We ran LDA on Sc4RuCo [I422] and found that its near-Fermi-level density of states (DOS, window half-width ≈ 0.2 eV) is 1.107 states/eV per atom. When B19 WIr (uniaxially strained by +2.4% along [001]) is calculated with OFR2, the near-Fermi-level density of states (DOS, window half-width ≈ 0.2 eV) is 0.681 states/eV per atom. When 1T-tantalum(IV) sulfide (uniaxially strained by +2% along [11-20]) is calculated with OFR2, the near-Fermi-level density of states (DOS, window half-width ≈ 0.2 eV) is 0.547 states/eV per atom and the mean magnitude of the group velocity on the Fermi surface is 4.973 10⁵ m/s. We ran HSE06 on Hf3Ga2 [P4/mbm] and found that its near-Fermi-level density of states (DOS, window half-width ≈ 0.2 eV) is 0.820 states/eV per atom. When C40 titanium disilicide [P6222] (+2% biaxial strain parallel to (10-10)) is calculated with PBEsol, the near-Fermi-level density of states (DOS, window half-width ≈ 0.2 eV) is 0.415 states/eV per atom, the strain energy is 12.95 meV atom⁻¹ and the mean in-plane stress (negative in compression) is 7.478 GPa. When Au6SnBi [Pmm2] is calculated with PBEsol, the near-Fermi-level density of states (DOS, window half-width ≈ 0.2 eV) is 0.324 states/eV per atom. When Mg2Co2Sn [P4/mbm] is calculated with LDA, the near-Fermi-level density of states (DOS, window half-width ≈ 0.2 eV) is 0.739 states/eV per atom, the spin polarisation near the Fermi level is 13.49 % and the highest spin moment of any atom is 0.427 Bohr magnetons. We ran HSE06 on In2Hf3N4 [P-3m1] and found that its near-Fermi-level density of states (DOS, window half-width ≈ 0.2 eV) is 0.151 states/eV per atom. When MgSc2Ru [P4/mmm] is calculated with SCAN, the near-Fermi-level density of states (DOS, window half-width ≈ 0.2 eV) is 0.455 states/eV per atom and the mean magnitude of the group velocity on the Fermi surface is 3.784 10⁵ m/s. We ran PBEsol on Ti2Mo5 [C2/m] and found that its near-Fermi-level density of states (DOS, window half-width ≈ 0.2 eV) is 0.737 states/eV per atom. We ran r2SCAN on MgSc4Co5 [P4/mmm] (using the MgV4Co5 cell parameters) (remark: doubtful) and found that its near-Fermi-level density of states (DOS, window half-width ≈ 0.2 eV) is 0.324 states/eV per atom. We ran SCAN on CuInSn [P4mm] (at 4 gigapascals) and found that its near-Fermi-level density of states (DOS, window half-width ≈ 0.2 eV) is 0.360 states/eV per atom. When CoRuNiSi6 [P3m1] is calculated with OFR2, the near-Fermi-level density of states (DOS, window half-width ≈ 0.2 eV) is 0.344 states/eV per atom. We ran HISS on NiCu5 [Cmmm] (at 10 gigapascals) and found that its near-Fermi-level density of states (DOS, window half-width ≈ 0.2 eV) is 0.210 states/eV per atom. We ran r2SCAN on nickel trialuminide (NiAl3) [Pmmm] (-0.8% biaxial strain parallel to (001)) and found that its near-Fermi-level density of states (DOS, window half-width ≈ 0.2 eV) is 0.368 states/eV per atom, its mean magnitude of the group velocity on the Fermi surface is 8.071 10⁵ m/s, its strain energy is 0.002 meV atom⁻¹ and its mean in-plane stress (negative in compression) is -0.341 GPa. When face-centered cubic gold (uniaxially strained by -1.2% along [110]) is calculated with PBEsol, the near-Fermi-level density of states (DOS, window half-width ≈ 0.2 eV) is 0.283 states/eV per atom and the mean magnitude of the group velocity on the Fermi surface is 13.43 10⁵ m/s. When Sc4IrNi2Zn [R-3m] is calculated with vdW-DF-C09, the near-Fermi-level density of states (DOS, window half-width ≈ 0.2 eV) is 0.626 states/eV per atom. We ran r2SCAN on HfNi4S4 [I-42m] and found that its near-Fermi-level density of states (DOS, window half-width ≈ 0.2 eV) is 0.836 states/eV per atom, its G_H is 28.95 GPa, its VRH Young's modulus is 79.84 GPa, its elastic tensor component C11 is 149.9 GPa, its elastic tensor component C12 is 82.40 GPa and its elastic tensor component C13 is 95.34 GPa. When Sn5C4O [R-3m] is calculated with HSE06, the near-Fermi-level density of states (DOS, window half-width ≈ 0.2 eV) is 0.163 states/eV per atom. When V3B2 [P4/mbm] is calculated with M06-SX, the near-Fermi-level density of states (DOS, window half-width ≈ 0.2 eV) is 0.174 states/eV per atom. We ran N12-SX on BaMg2LaFe [P4/mmm] and found that its near-Fermi-level density of states (DOS, window half-width ≈ 0.2 eV) is 0.486 states/eV per atom. When Zn3CdS2Se2 [R-3m] is calculated with r2SCAN, the near-Fermi-level density of states (DOS, window half-width ≈ 0.2 eV) is 0.143 states/eV per atom. When Cu2HgSnSTe3 [Cm] (uniaxially strained by +2% along [010]) is calculated with LDA, the near-Fermi-level density of states (DOS, window half-width ≈ 0.2 eV) is 0.062 states/eV per atom. We ran vdW-DF3-opt1 on W2Ru5 [R-3m] (+1.2% biaxial strain parallel to (0001)) and found that its near-Fermi-level density of states (DOS, window half-width ≈ 0.2 eV) is 1.150 states/eV per atom. We ran WC on LaY2RhPd2Sn3 [Amm2] and found that its near-Fermi-level density of states (DOS, window half-width ≈ 0.2 eV) is 0.529 states/eV per atom. We ran r²SCAN-L on delta-vanadium mononitride (at 8 gigapascals) and found that its near-Fermi-level density of states (DOS, window half-width ≈ 0.2 eV) is 0.833 states/eV per atom and its mean magnitude of the group velocity on the Fermi surface is 4.283 10⁵ m/s. We ran LDA+SOC on MgLa4Ag2Zn [R-3m] (uniaxially strained by +1% along [0001]) and found that its near-Fermi-level density of states (DOS, window half-width ≈ 0.2 eV) is 1.185 states/eV per atom. When CoAgAl6 [R3m] is calculated with r2SCAN, the near-Fermi-level density of states (DOS, window half-width ≈ 0.2 eV) is 0.345 states/eV per atom, the spin polarisation near the Fermi level is -5.68 % and the highest spin moment of any atom is 1.623 Bohr magnetons. When ScPtCuAl [F-43m] is calculated with OFR2, the near-Fermi-level density of states (DOS, window half-width ≈ 0.2 eV) is 0.466 states/eV per atom and the mean magnitude of the group velocity on the Fermi surface is 5.719 10⁵ m/s. We ran PBEsol+SOC on Nb2NiAl3 [R-3m] and found that its near-Fermi-level density of states (DOS, window half-width ≈ 0.2 eV) is 0.615 states/eV per atom. We ran AM05 on AgScInAl [Pmmm] (using the MgScInAl cell parameters) and found that its near-Fermi-level density of states (DOS, window half-width ≈ 0.2 eV) is 0.570 states/eV per atom and its mean magnitude of the group velocity on the Fermi surface is 5.889 10⁵ m/s. We ran HSE06 on Cd2LuPt [Cmcm] (using the Cd2LaPt cell parameters) and found that its near-Fermi-level density of states (DOS, window half-width ≈ 0.2 eV) is 0.387 states/eV per atom.